First-principles data

La2Lu2PSbBi2 (P2/m) | DFT-r2SCAN | mean distance from Lu to its 6 nearest neighbours 3.133 Å
Ag2 Al3 Hf1 Ni1 Ti2 (Amm2) | DFT-r2SCAN | density of states within about 0.2 eV of the Fermi level 0.560 states/eV per atom
C1 N3 Ru1 Ta3 (Pm) | optB88-vdW | computed band gap 0.00 eV
Mg2Si (Fm-3m), -2% biaxial strain in the (111) plane | rSCAN | computed band gap 0.25 eV [measured: unstrained Mg2Si (cubic, Fm-3m): band gap 0.77 eV]